First-principles data

Ag2Zn7 in P-31m, Ni substituting for Ag, 1 in 6 by PBEsol -> D(E) averaged from about 0.4 eV below to about 0.4 eV above E_F 0.285 states/eV per atom
Y8GaAl2 in P-1, neutral Y-site vacancy (V_Y) (next to 3 Al, 1 Ga and 7 Y), 33-atom simulation cell by PBEsol (remark: doubtful: it relaxed to a cell whose proportions differ from the given one's by over 8%) -> D(E) averaged from about 0.4 eV below to about 0.4 eV above E_F 1.077 states/eV per atom
Gd2Co2B3C in P1 by PBEsol -> D(E) averaged from about 0.4 eV below to about 0.4 eV above E_F 0.584 states/eV per atom, spin polarization near the Fermi level -1.55 %, maximum local spin moment 6.937 μ_B, GdCoC2–GdCoB2 mixing energy (Cc endmembers as reference) 6.987 meV atom⁻¹
TaFe4Al3 in P4/mmm, neutral Ta on the Al site (Ta_Al) (next to 5 Al, 8 Fe and 1 Ta), 32-atom simulation cell by BEEF-vdW -> D(E) averaged from about 0.4 eV below to about 0.4 eV above E_F 0.719 states/eV per atom, spin polarization near the Fermi level -42.51 %, M_tot per cell 4.698 μ_B, maximum local spin moment 1.036 μ_B
MgPt6Bi in P4/mmm, neutral Pt-site vacancy (V_Pt) (next to 4 Mg and 8 Pt), 32-atom simulation cell by r2SCAN+SOC -> D(E) averaged from about 0.4 eV below to about 0.4 eV above E_F 0.491 states/eV per atom
Ti4CrAlC2 in P-6m2 by TM -> D(E) averaged from about 0.4 eV below to about 0.4 eV above E_F 0.599 states/eV per atom, spin polarization near the Fermi level 12.76 %, maximum local spin moment 2.667 μ_B
La2NiCuSi4 in C2, Pb substituting for Si (site 4 of 4), 1 in 16 by BEEF-vdW -> D(E) averaged from about 0.4 eV below to about 0.4 eV above E_F 0.360 states/eV per atom
BaIr2B2 in I4/mmm, substitutional Cl impurity at the B site (Cl_B), on 1 of 10 sublattice sites by vdW-DF -> D(E) averaged from about 0.4 eV below to about 0.4 eV above E_F 0.297 states/eV per atom